[r²SCAN+rVV10] CsNa2Sn3Sb3 (P3m1): formation energy = -0.35 eV atom⁻¹
[r2SCAN meta-GGA] Mo2LiN3 (P6_3/mmc): formation energy = -0.77 eV atom⁻¹
[r²SCAN+U] CuAg2O4 (P2_1): formation energy = -0.35 eV atom⁻¹
[r2SCAN meta-GGA] Al3ZnON3 (P3m1): formation energy = -1.66 eV atom⁻¹
[r²SCAN+rVV10] In3BrCl3 (Pm-3m): formation energy = -0.85 eV atom⁻¹
[r²SCAN+rVV10] CuBiO2 (P2_1/m): formation energy = -1.00 eV atom⁻¹
[r2SCAN meta-GGA] Pd3Ba2O8 (R-3m): formation energy = -1.29 eV atom⁻¹
[r2SCAN meta-GGA] Cu7B6Se6 (P-1): formation energy = -0.15 eV atom⁻¹
[r²SCAN+rVV10] SnCd3Hg3TlAs3Se12 (R3): formation energy = -0.36 eV atom⁻¹
[r²SCAN+U] Rb4FeCrO8 (P21/m): formation energy = -1.74 eV atom⁻¹
[r2SCAN meta-GGA] In3AgHo2 (P3m1): formation energy = -0.55 eV atom⁻¹
[r2SCAN meta-GGA] Ti2Nb3Co4CuGe5 (R3m): formation energy = -0.51 eV atom⁻¹